Simulation summary

We ran transition-state theory on rev-vdW-DF2//r2SCAN+rVV10 on the reaction [C6H6N]* + HfCp(OMe)3 → OMe* + [C6H6N]Hf(C5H5)(OMe)2 (HfCp(OMe)3 = (cyclopentadienyl)trimethoxohafnium) at a full inhibitor layer of aniline (bound by aniline + OH* → C6H6N* + H2O; 4.2 per nm²), less one molecule per cell, on amorphous HfO2 surface with an OH density of 6.7 nm⁻² (1.19 nm² supercell, gas pressure 10 Pa) (remark: not checked against measurements; from a constrained structure, not a true saddle; one patch of a glass that a learned potential made; the products lie above the transition state; with estimated vibrations) and found that its log10 of the rate constant of the reaction from the adsorbed state in s⁻¹ (250 °C) is -4.6.
When the reaction N-H* + Hf(NMe2)4 → N-Hf(NMe2)3* + HNMe2 (Hf(NMe2)4 = tetrakis(dimethylamido)hafnium) at a full inhibitor layer of octylphosphonic acid (bound by OctPO3H2 + NH2* → PC8H18O3* + NH3; 4.3 per nm²) on amorphous Si3N4 with 4.3 NH2 and 4.3 NH per 100 Å² of surface (1.16 nm² supercell, gas pressure 10 Pa) is calculated with transition-state theory on ωB97M-V//r2SCAN+rVV10 (remark: not checked against measurements; from a constrained structure, not a true saddle; its edge-sharing tetrahedra may be unusually reactive; one patch of a glass that a learned potential made; other bonds change too; the slab has a lower form; with estimated vibrations), the log10 of the rate constant of the reaction from the adsorbed state in s⁻¹ (250 °C) is -108.8.
When tris(methylcyclopentadienyl)yttrium adsorbed on clean TiN(100) surface (in-plane cell area 1.16 nm²) is calculated with r2SCAN+rVV10, the shortest distance from the molecule's C to the surface's Ti is 2.69 Å, the elongation of the molecule's most stretched Y-C bond on adsorption is 3 % and the net Bader charge of the adsorbed molecule is -0.08 e.
When the reaction C6H11* + H2O → C6H12O + H* at a full inhibitor layer of 3-hexyne (bound by hexyne + H* → C6H11*; 2.7 per nm²) on amorphous WO3, OH coverage 4.1 nm⁻² (native WOx model) (in-plane cell area 1.46 nm²) is calculated with rev-vdW-DF2//r2SCAN+rVV10 (remark: r2SCAN+rVV10 missed its lab check on layers' densities and losses; an approximate top, which may be no true saddle; one patch of a glass that a learned potential made), the activation barrier (from the adsorbed state) is 2.23 eV and the transition-state energy (relative to the separated reactants) is 1.84 eV.
When the reaction Mo(cht)(CO)3 → Mo(cht)(CO)2* + CO* (Mo(cht)(CO)3 = tricarbonyl(cycloheptatriene)molybdenum) at a full inhibitor layer of aniline (bound by aniline → C6H6N* + ½ H2; 2.7 per nm²) on bare W(110) (1.48 nm² cell, gas at 10 Pa) is calculated with transition-state theory on rev-vdW-DF2//r2SCAN+rVV10 (remark: not checked against measurements; from a constrained structure, not a true saddle; the product can fall back, so it assumes a further step that takes 1 s; with estimated vibrations), the log10 of the net rate per site in s⁻¹, ignoring competing reactions (150 °C) is 0.5, the log10 of the net rate per site in s⁻¹, ignoring competing reactions (250 °C) is -3.1 and the log10 of the net rate per site in s⁻¹, ignoring competing reactions (350 °C) is -5.5.
When triethylaluminium adsorbed on a full inhibitor layer of butanethiol (bound by BuSH → C4H9S* + ½ H2; 5.7 per nm²), less one molecule per cell, on bare Ru(0001) slab (in-plane cell area 1.57 nm²) is calculated with optB88-vdW//r2SCAN+rVV10 (remark: not checked against measurements), the molecular adsorption energy (negative if bound) is -0.68 eV.
We ran rev-vdW-DF2//r2SCAN+rVV10 on the reaction Ru(tmm)(CO)3 → RuC7H6O3* (in which its C bonds to the surface's O; Ru(tmm)(CO)3 = tricarbonyl(trimethylenemethane)ruthenium) on bare noncrystalline Al2O3 (in-plane cell area 1.11 nm²) (remark: not checked against measurements; one patch of a glass that a learned potential made) and found that its reaction energy (from the separated reactants to the adsorbed products) is -0.94 eV.
We ran transition-state theory on r2SCAN+rVV10 on (2,4-dimethylpentadienyl)(ethylcyclopentadienyl)ruthenium adsorbed on bare Pt(111) slab (in-plane cell area 1.07 nm²) (remark: its electronic state is in doubt; the adsorbed molecule has a nearly broken bond) and found that its Arrhenius activation energy of molecular desorption (250 °C) is 3.26 eV, its log10 of the prefactor of molecular desorption in s⁻¹ (250 °C) is 20.3, its log10 of the rate constant of molecular desorption in s⁻¹ (150 °C) is -18.6, its log10 of the rate constant of molecular desorption in s⁻¹ (250 °C) is -11.1, its log10 of the rate constant of molecular desorption in s⁻¹ (350 °C) is -6.1 and its log10 of the rate constant of molecular desorption in s⁻¹ (450 °C) is -2.5.
We ran rev-vdW-DF2//r2SCAN+rVV10 on the reaction O-[C3H9Si]* + Mo(MeCp)(CO)2(NO) → O-Mo(CO)2(NO)* + [C3H9Si]MeCp (Mo(MeCp)(CO)2(NO) = dicarbonyl(methylcyclopentadienyl)(nitrosyl)molybdenum) at a full inhibitor layer of (dimethylamino)trimethylsilane (bound by SiMe3(NMe2) + H* → SiC3H9* + C2H7N; 2.8 per nm²), less one molecule per cell, on amorphous SiO2 surface with an OH density of 4.1 nm⁻² (in-plane cell area 1.45 nm²) (remark: not checked against measurements; one patch of a glass that a learned potential made; the slab has a lower form) and found that its reaction energy (from the separated reactants to the adsorbed products) is 2.59 eV and its reaction energy (from the separated reactants to the separated products) is 2.55 eV.
When the reaction [C2H3O2]* + HfCp2Me2 → Me* + [C2H3O2]Hf(C5H5)2Me* (HfCp2Me2 = bis(cyclopentadienyl)dimethylhafnium) at a full inhibitor layer of acetic acid (bound by AcOH → C2H3O2* + ½ H2; 6.7 per nm²) on bare Cu(111) slab (in-plane cell area 1.48 nm²) is calculated with optB88-vdW//r2SCAN+rVV10 (remark: not checked against measurements), the transition-state energy (relative to the separated reactants) is 1.30 eV and the activation barrier (from the adsorbed state) is 1.88 eV.
When H2 adsorbed on O-MoH(C5H5)2*-modified a-Ta2O5 (4.7 OH per square nanometre), the chemisorbed product of O-H* + MoCp2H2 → O-MoH(C5H5)2* + H2 (in-plane cell area 1.27 nm²) is calculated with r2SCAN+rVV10 (remark: not checked against measurements; one patch of a glass that a learned potential made; the precursor's own reaction is doubtful; the slab has a lower form), the molecular adsorption energy (negative if bound) is -0.08 eV.
When tetrakis(ethylmethylamido)hafnium adsorbed on (2×1)-reconstructed Si(100) with each dimer capped by one NH2 and one H (NH2 groups all on the same side of the row) (1.18 nm² supercell, gas pressure 10 Pa) is calculated with transition-state theory on rev-vdW-DF2//r2SCAN+rVV10 (remark: not checked against measurements; crowded by its periodic images), the log10 of the equilibrium fractional coverage by the intact molecule, ignoring reactions (250 °C) is -9.9.